Calculated properties

r²SCAN run on tetragonal RuNbO4 in I41md, no. 109 finished: shear modulus = 100 GPa, Young's modulus = 265 GPa
r²SCAN+rVV10 run on hexagonal Tl3(CO3)F in P63/m, no. 176 finished: energy of formation = -1.4 eV/atom
r²SCAN, at 300 K with vibrations run on TiMn2Al5 in I4/mmm finished: volume at 300 K with vibrations by r2SCAN = 14.74 Å³ per atom
r²SCAN+rVV10 run on rhombohedral AgScSeS in R3m, no. 160 finished: net moment = 0.0 μB/atom
HSE06 run on Tl2TiGe3O9 in P63/m, neutral O vacancy, O-rich finished: defect formation energy = 3.0 eV
r²SCAN run on SrLu2S4 in Pnma finished: energy of formation = -2.4 eV/atom
r²SCAN+D4 run on rhombohedral Sb2TeSe2 in R-3m, no. 166 finished: energy of formation = -0.2 eV/atom
r²SCAN run on rhombohedral LiMoN2 in R3m, no. 160 (remark: the magnetic order is undecided) finished: largest atomic moment = 0.12 μB, magnetisation = 0.09 T, size of the spin polarisation at Fermi level = 32 %, lead of parallel spins over the best other order = 2 meV per magnetic atom